Calculated properties

clean Si(100)-p(2×2) buckled-dimer surface after addition of 5.1 HCl per nm², recoil ejection of SiHCl from the surface, SiHCl group with 2 Si–Si bonds to the solid and its Si at 1.93 Å below the outermost atom, launched as a whole with 6.046 eV along the outward normal, 1.18 nm² surface cell, T = 0 K, single trajectory; r²SCAN molecular dynamics; kinetic energy of the SiHCl along the normal (at 13.68 fs) 5.06 eV; kinetic energy of the SiHCl along the normal (at 26.87 fs) 3.48 eV; kinetic energy of the SiHCl along the normal (at 44.47 fs) 1.76 eV; kinetic energy of the SiHCl along the normal (at 75.27 fs) 0.39 eV; kinetic energy of the SiHCl along the normal (at 138.68 fs) 0.16 eV; kinetic energy of the SiHCl along the normal (at 217.17 fs) 0.15 eV
β-Si3N4(0001) with 6.0 NH2/nm² and 6.0 NH/nm², gain peak (mostly the antisymmetric N-H stretch of weakly hydrogen-bonded NH2 bonded to Si) in the infrared difference spectrum (after less before, reacting groups only, field normal to the surface, 20 cm-1 line width) of the step N-H* + Si(nPr)Cl3 → N-Si(nPr)Cl2* + HCl, computational cell 1.5 nm² in area; r²SCAN+rVV10 (remark: such values missed their lab check in r2SCAN+rVV10; the product may have lower forms); harmonic wavenumber 3606 cm-1